PET-MAD-S 1.6 (machine-learned potential) gives C₃GeSnV₃ (Amm2) a min. optical phonon freq. at Γ (imag. as negative) of 68.02 1/cm.